ruthenium [Fm-3m], in shear on (111) along [-1-12], other stresses relaxed | RPBE (remark: not checked against measurements; in r2SCAN an instability sets in before the peak) | engineering shear strain γm corresponding to the stress maximum 24.5 %